First-principles data

β-MoMgO₄, tellurium dopant on a molybdenum site (Te_Mo) (site 1 of 2), sublattice concentration 1/4; DFT-r2SCAN; onset of strong absorption (10 per μm) 4.408 eV; reflectance at 589 nm 11.79 %; refractive index at 589 nm 2.046; extinction coefficient at 589 nm 0.000; refractive index at 193 nm 1.887; extinction coefficient at 193 nm 0.594
tetragonal Al₂Ru in I4/mmm, No. 139; MVS; onset of strong absorption (10 per μm) 1.119 eV; reflectance at 589 nm 42.22 %; refractive index at 589 nm 4.614; extinction coefficient at 589 nm 0.652; refractive index at 193 nm 2.272; extinction coefficient at 193 nm 2.714
monoclinic NbTaAl₂O₈ in P2, No. 3; DFT-PBEsol; onset of strong absorption (10 per μm) 3.813 eV; reflectance at 589 nm 17.02 %; refractive index at 589 nm 2.405; extinction coefficient at 589 nm 0.000; refractive index at 193 nm 1.767; extinction coefficient at 193 nm 0.975
cubic BiRhS in P2₁3, No. 198; DFT-r2SCAN; onset of strong absorption (10 per μm) 1.135 eV; reflectance at 589 nm 51.04 %; refractive index at 589 nm 3.677; extinction coefficient at 589 nm 2.857; refractive index at 193 nm 1.336; extinction coefficient at 193 nm 1.634
CaSnP2O8 in C2/m; DFT-r2SCAN; onset of strong absorption (10 per μm) 5.745 eV; reflectance at 589 nm 6.650 %; refractive index at 589 nm 1.695; extinction coefficient at 589 nm 0.000; refractive index at 193 nm 1.881; extinction coefficient at 193 nm 0.231
monoclinic Ti₃PbO₇ in P2₁/m, No. 11; DFT-PBEsol; onset of strong absorption (10 per μm) 3.100 eV; reflectance at 589 nm 23.59 %; refractive index at 589 nm 2.889; extinction coefficient at 589 nm 0.001; refractive index at 193 nm 2.403; extinction coefficient at 193 nm 1.459
LaLuTa2N4O2 in Fmm2; DFT-HSE06; onset of strong absorption (10 per μm) 2.759 eV; reflectance at 589 nm 25.31 %; refractive index at 589 nm 3.025; extinction coefficient at 589 nm 0.001; refractive index at 193 nm 2.202; extinction coefficient at 193 nm 1.468
triclinic Al₂Rb₂SeS₃ in P1, No. 1; DFT-HSE06; onset of strong absorption (10 per μm) 5.265 eV; reflectance at 589 nm 9.939 %; refractive index at 589 nm 1.921; extinction coefficient at 589 nm 0.000; refractive index at 193 nm 2.679; extinction coefficient at 193 nm 0.852
2H-SiC; DFT-r2SCAN; onset of strong absorption (10 per μm) 5.366 eV; reflectance at 589 nm 20.32 %; refractive index at 589 nm 2.641; extinction coefficient at 589 nm 0.000; refractive index at 193 nm 4.249; extinction coefficient at 193 nm 1.424; vs measured: refractive index 2.6686 (2H, at 500 nm)
orthorhombic Sr₂CsSbO₅ in Immm, No. 71; GW (G₀W₀@r²SCAN); onset of strong absorption (10 per μm) 5.921 eV; reflectance at 589 nm 8.559 %; refractive index at 589 nm 1.827; extinction coefficient at 589 nm 0.000; refractive index at 193 nm 2.208; extinction coefficient at 193 nm 0.436
monoclinic Sn₄Se₃S in Cm, No. 8; r²SCAN+rVV10; onset of strong absorption (10 per μm) 1.395 eV; reflectance at 589 nm 51.47 %; refractive index at 589 nm 4.928; extinction coefficient at 589 nm 2.341; refractive index at 193 nm 1.138; extinction coefficient at 193 nm 2.049
Sb4SiSe2S6 in R3m; DFT-r2SCAN; onset of strong absorption (10 per μm) 1.949 eV; reflectance at 589 nm 35.98 %; refractive index at 589 nm 3.916; extinction coefficient at 589 nm 0.549; refractive index at 193 nm 1.212; extinction coefficient at 193 nm 1.857
cubic CaF₂; DFT (LDA); onset of strong absorption (10 per μm) 8.457 eV; reflectance at 589 nm 4.857 %; refractive index at 589 nm 1.565; extinction coefficient at 589 nm 0.000; refractive index at 193 nm 1.717; extinction coefficient at 193 nm 0.000; vs measured: refractive index 1.41 (3-5 um infrared band)
monoclinic Zn₈Hg₂S₂Te₅Se₃ in C2, No. 5; optPBE-vdW; onset of strong absorption (10 per μm) 1.608 eV; reflectance at 589 nm 31.54 %; refractive index at 589 nm 3.391; extinction coefficient at 589 nm 0.729; refractive index at 193 nm 1.695; extinction coefficient at 193 nm 2.246
orthorhombic Pb₄Ca₂TeSe₃S₂ in Pmm2, No. 25; DFT-PBEsol; onset of strong absorption (10 per μm) 1.636 eV; reflectance at 589 nm 44.49 %; refractive index at 589 nm 4.647; extinction coefficient at 589 nm 1.263; refractive index at 193 nm 0.912; extinction coefficient at 193 nm 1.993
Ag4SnSiS2Te4 in Cm; r²SCAN+D3(BJ); onset of strong absorption (10 per μm) 1.119 eV; reflectance at 589 nm 28.20 %; refractive index at 589 nm 3.122; extinction coefficient at 589 nm 0.635; refractive index at 193 nm 1.767; extinction coefficient at 193 nm 1.756